Simulation summary

cadmium mercury zinc telluride Cd2HgZnTe4 (Pmm2, orthorhombic), neutral antisite cadmium on the zinc sublattice (Cd_Zn), 32-atom supercell, referenced to the pure elements
functional: r²SCAN+SOC
remark: doubtful: it includes the strain energy of another functional's geometry
defect formation energy: 0.0 eV

Nb-Mo compound Nb3Mo2 (I4/mmm, tetragonal), neutral vacant niobium site (Va_Nb) (14-fold site), in the molybdenum-rich limit, using a cell of 25 atoms
functional: rev-vdW-DF2
remark: doubtful: it includes the strain energy of another functional's geometry
defect formation energy: 3.9 eV

SrMg2Zn9 (C2/m), neutral He interstitial, 36-atom cell, from the pure elements
functional: DFT-PBEsol
defect formation energy: 1.8 eV

SbP5 (Cm), neutral P vacancy (site 4 of 5), 60-atom cell, Sb-rich
functional: SevenNet-0 (machine-learned potential)
remark: doubtful: it includes the strain energy of another functional's geometry
defect formation energy: 0.9 eV

TaSiC2 (P-4m2, tetragonal), neutral vacant carbon site (Va_C) (next to 2 Si and 2 Ta), 32-atom supercell, referenced to the pure elements
functional: DFT-PBEsol
defect formation energy: 1.7 eV

Sc-Rh-Ni-Zn compound ScRhNiZn (F-43m, cubic), neutral antisite zinc on the scandium sublattice (Zn_Sc), 32-atom supercell, referenced to the pure elements
functional: DFT-r2SCAN
defect formation energy: 0.9 eV

zirconium tungsten oxide ZrW2O8 (Pmn2_1, orthorhombic), neutral vacant tungsten site (Va_W) (site 2 of 2), 44-atom supercell, referenced to the pure elements
functional: DFT-HSE06
defect formation energy: 14.0 eV

Co-Pd-Au-In compound CoPdAu2In (P3m1, trigonal), neutral vacant indium site (Va_In), 30-atom supercell, referenced to the pure elements
functional: DFT-HSE06
remark: doubtful: it includes the strain energy of another functional's geometry
defect formation energy: 2.1 eV